| compound | space group | system | method | lowest zone-centre optic mode frequency (negative when imaginary) [cm⁻¹] |
|---|---|---|---|---|
| SiGe | Pmm2 | +1.5% biaxial strain in the (001) plane | DFT-LDA | 73.54 |